First-principles data

HISS run on nitrogen substituting for oxygen in amorphous InGaZnO4 generated with a cooling rate of 3 K/ps, O site with bonds of 1.96 Å to Zn, 2.02 Å to Ga, and 2.19 and 2.26 Å to In before substitution (remark: a learned potential made the glass; not checked against measurements, and a related check on crystals missed; one site in one model) finished: reaction energy for filling the oxygen vacancy with ½N2 (charge state 0 → -1, Fermi level at the CBM, negative if favorable) = -1.20 eV, reaction energy for filling the oxygen vacancy with ½N2 (charge state +2 → -1, Fermi level at the CBM, negative if favorable) = -1.14 eV
ωB97M-V//r²SCAN+rVV10 run on (benzene)(1,3-cyclohexadiene)ruthenium adsorbed on α-cristobalite SiO2(101) with 4.9 single silanols per nm², coverage 0.61 per nm², intact (remark: the same calculation in r2SCAN+rVV10 missed its lab check) finished: adsorption energy (negative if bound) = -0.91 eV